Computed values

At the r2SCAN+rVV10 level, the reaction AlCH3(g) → AlCH3* (adsorption of a growth species) on clean GaN (10-10) facet (1.32 nm² supercell) (remark: not checked against measurements) shows an adsorption energy (negative if bound) of -3.38 eV.

According to HSE06-D3//r2SCAN+rVV10, AlMe2Cl adsorbed on AlN(10-10), with one NH2 on each top Al and one H on each top N (coverage 1.08 per nm², intact) (remark: not checked against measurements) has an adsorption energy (against half a free [AlMe2Cl]2 molecule) of -1.23 eV.

According to RPBE-D3//r2SCAN+rVV10, AlMe3 adsorbed on fluorinated monoclinic HfO2(-111), with 18.3 F per nm² (molecular adsorption, coverage 0.76 nm⁻²) (remark: not checked against measurements; partly dissociated, with a bond stretched by over 18%; the surface is metastable, as it has a lower form; at best metastable, as a reacted form is lower in r2SCAN+rVV10; a bond of the surface opens) has an adsorption energy (against half a free Al2Me6 molecule) of 0.01 eV.

According to vdW-DF2, TMA/TaC(100) (clean surface) (molecular adsorption, coverage 0.78 nm⁻²) (remark: the same calculation in r2SCAN+rVV10 missed its lab check) has an adsorption energy (against half a free Al2Me6 molecule) of -0.86 eV.

According to rev-vdW-DF2 on r2SCAN+rVV10 geometries, one H2 molecule on free-standing monolayer 1H-MoS2 with one S vacancy in the upper face (remark: r2SCAN+rVV10 missed its lab check on the few such cases measured; the molecule can also react with the sheet) has an adsorption energy (in its physisorption well on the upper side, negative if bound) of -0.070 eV.

According to RPBE//r2SCAN+rVV10, the reaction As2(g) → As2* (adsorption of a growth species) on (2 × 2) reconstruction of H-covered GaP(001) (one H on each dimer, 1.18 nm² cell) (remark: not checked against measurements) has an adsorption energy (negative if bound) of 0.17 eV.

According to rev-vdW-DF2//r2SCAN+rVV10, AlCl3 adsorbed on β-Si3N4(0001) with 6.0 NH2 and 6.0 NH per nm² (coverage 0.67 per nm², intact) (remark: not checked against measurements) has an adsorption energy (against half a free Al2Cl6 molecule) of -1.55 eV.

According to r2SCAN+rVV10, AlMe2Cl adsorbed on α-cristobalite SiO2(101) with 4.9 NH2 per nm² (coverage 0.61 per nm², intact) (remark: not checked against measurements; the surface is metastable, as it has a lower form) has an adsorption energy (against half a free [AlMe2Cl]2 molecule) of -1.08 eV.

At the HSE06-D3//r2SCAN+rVV10 level, AlMe2Cl adsorbed on hydroxylated bixbyite In2O3(111), with 3.4 bridging OH per nm² (molecular adsorption, coverage 0.56 nm⁻²) (remark: not checked against measurements; at best metastable, as a reacted form is lower in r2SCAN+rVV10) shows an adsorption energy (against half a free [AlMe2Cl]2 molecule) of -2.11 eV.

At the r2SCAN+rVV10 on rescaled rev-vdW-DF2 geometries level, Si/Cu(111) (silicon coverage of 2.0 nm⁻², most stable position) (remark: the same calculation in rev-vdW-DF2 missed its lab check on pure metals) shows an adsorption energy (Si taken from solid Si, negative if exothermic) of 0.62 eV.

According to BEEF-vdW on rescaled rev-vdW-DF2 geometries, atomic O on the Si-terminated tetragonal MoSi2(112) surface (oxygen coverage of 1.2 nm⁻², most stable position) (remark: the same calculation in rev-vdW-DF2 missed its lab check on pure metals) has an adsorption energy (O taken from gaseous H2O minus H2, negative if exothermic) of -0.84 eV.

According to RPBE on rescaled rev-vdW-DF2 geometries, Si/Al(111) (silicon coverage of 2.0 nm⁻², most stable position) (remark: the same calculation in rev-vdW-DF2 missed its lab check on pure metals) has an adsorption energy (Si taken from solid Si, negative if exothermic) of 0.56 eV.

At the vdW-DF2 level, dimethylaluminium chloride adsorbed on adsorbate-free ZrN(100) (molecular adsorption, coverage 0.73 nm⁻²) (remark: the same calculation in r2SCAN+rVV10 missed its lab check) shows an adsorption energy (against half a free [AlMe2Cl]2 molecule) of -1.49 eV.

At the r2SCAN+rVV10 on rescaled rev-vdW-DF2 geometries level, S/Ir(111) (sulfur coverage of 1.7 nm⁻², most stable position) (remark: the same calculation in rev-vdW-DF2 missed its lab check on pure metals) shows an adsorption energy (S taken from gaseous H2S minus H2, negative if exothermic) of -2.43 eV.

According to BEEF-vdW on rescaled rev-vdW-DF2 geometries, atomic H on the Mo(110) surface (1.8 H atoms/nm², most stable site) (remark: the same calculation in rev-vdW-DF2 missed its lab check on pure metals) has an adsorption energy (H taken from gaseous ½ H2, negative if exothermic) of -0.56 eV.

At the HSE06-D3//r2SCAN+rVV10 level, AlMe3 adsorbed on hydroxylated β-Ga2O3(010), with 5.8 terminal OH and 5.8 bridging OH per nm² (molecular adsorption, coverage 0.73 nm⁻²) (remark: not checked against measurements; at best metastable, as a reacted form is lower in r2SCAN+rVV10) shows an adsorption energy (against half a free Al2Me6 molecule) of -1.01 eV.

At the r2SCAN+rVV10 level, AlMe3 adsorbed on bare W(110) (coverage 0.88 per nm², intact) (remark: this method missed its lab check; at best metastable, as a reacted form is lower in r2SCAN+rVV10) shows an adsorption energy (against half a free Al2Me6 molecule) of -1.69 eV.

At the r2SCAN+rVV10 on rescaled rev-vdW-DF2 geometries level, C_ad on PtSi(011) (Si termination) (axes b < a < c, 1.3 C atoms/nm², most stable site) (remark: the same calculation in rev-vdW-DF2 missed its lab check on pure metals) shows an adsorption energy (C taken from gaseous CH4 minus 2 H2, negative if exothermic) of 3.50 eV.

At the HSE06-D3//r2SCAN+rVV10 level, AlMe2Cl adsorbed on hydroxylated monoclinic ZrO2(001), with 7.5 bridging OH per nm² (molecular adsorption, coverage 0.93 nm⁻²) (remark: not checked against measurements) shows an adsorption energy (against half a free [AlMe2Cl]2 molecule) of -1.65 eV.

According to HSE06-D3(BJ) on r2SCAN+rVV10 geometries, a lone O2 molecule on substrate-free graphene with a C6 ring vacancy whose 6 perimeter carbon sites are occupied by nitrogen (remark: r2SCAN+rVV10 missed its lab check on the few such cases measured) has an adsorption energy (in its physisorption well, negative if bound) of -0.119 eV.

At the rev-vdW-DF2 level, O/Ta(110) (oxygen coverage of 1.6 nm⁻², most stable position) (remark: this method missed its lab check on pure metals) shows an adsorption energy (O taken from gaseous H2O minus H2, negative if exothermic) of -2.72 eV.

At the r2SCAN+rVV10 level, AlCl3 on Si(100)-(2×1) where every dimer carries one NH2 on one atom and one H on the other, the NH2 always on the same side of the row (molecular adsorption, coverage 0.85 nm⁻²) (remark: not checked against measurements) shows an adsorption energy (against half a free Al2Cl6 molecule) of -1.39 eV.

At the RPBE//r2SCAN+rVV10 level, the reaction GaCl(g) → GaCl* (adsorption of a growth species) on clean GaAs(001)-c(4×4)β surface (1.28 nm² supercell) (remark: not checked against measurements; includes a rearrangement of the surface) shows an adsorption energy (negative if bound) of -0.23 eV.

At the rev-vdW-DF2//r2SCAN+rVV10 level, AlMe2Cl adsorbed on bare α-Al2O3(1-102) (molecular adsorption, coverage 0.82 nm⁻²) (remark: not checked against measurements) shows an adsorption energy (against half a free [AlMe2Cl]2 molecule) of -2.04 eV.